First-principles data

- GeSi3C (R3m): MACE-MPA-0 (machine-learned potential) Hill-averaged shear modulus G_H 39.90 GPa, Hill Young's modulus E_H 104.7 GPa, elastic stiffness c11 135.1 GPa, elastic stiffness c12 58.01 GPa, elastic stiffness c13 64.52 GPa, elastic stiffness c33 210.9 GPa
- Ag6AlSb (Pmm2): PET-OMAD-S (machine-learned potential) Hill-averaged shear modulus G_H 30.38 GPa, Hill Young's modulus E_H 82.52 GPa
- wurtzite indium(III) phosphide: GFN1-xTB (tight binding) Hill-averaged shear modulus G_H 25.35 GPa, Hill Young's modulus E_H 67.60 GPa, elastic stiffness c11 102.9 GPa, elastic stiffness c12 52.44 GPa, elastic stiffness c13 43.13 GPa, elastic stiffness c33 126.5 GPa [expt.: InP (F-43m): shear modulus 34 GPa, Young's modulus 89 GPa]
- Fe8CuNi3 (P-3m1): EAM (force field) Hill-averaged shear modulus G_H 38.69 GPa, Hill Young's modulus E_H 105.8 GPa, elastic stiffness c11 234.1 GPa, elastic stiffness c12 100.1 GPa, elastic stiffness c13 67.99 GPa, elastic stiffness c33 258.6 GPa
- gallium(II) sulfide (R-3m): r2SCAN+D3(BJ)-ATM Hill-averaged shear modulus G_H 21.69 GPa, Hill Young's modulus E_H 53.72 GPa, elastic stiffness c11 118.4 GPa, elastic stiffness c12 32.58 GPa, elastic stiffness c13 9.39 GPa
- Ga3PAs2 (P3m1): GFN1-xTB (tight binding) Hill-averaged shear modulus G_H 29.66 GPa, Hill Young's modulus E_H 76.44 GPa, elastic stiffness c11 105.3 GPa, elastic stiffness c12 43.57 GPa, elastic stiffness c13 34.79 GPa, elastic stiffness c33 106.4 GPa
- Mg7Se2Te5 (R3m): PET-OMat-S (machine-learned potential) Hill-averaged shear modulus G_H 12.27 GPa, Hill Young's modulus E_H 33.08 GPa, elastic stiffness c11 55.68 GPa, elastic stiffness c12 28.41 GPa, elastic stiffness c13 23.46 GPa, elastic stiffness c33 64.27 GPa
- Lu2InGaO6 (R3): SevenNet-l3i5 (machine-learned potential) Hill-averaged shear modulus G_H 65.42 GPa, Hill Young's modulus E_H 172.8 GPa, elastic stiffness c11 275.9 GPa, elastic stiffness c12 136.0 GPa, elastic stiffness c13 107.7 GPa, elastic stiffness c33 211.0 GPa